LAK predicts that TaW2Si6 (Fmmm) has a density of states within about 0.2 eV of the Fermi level of 0.243 states/eV per atom.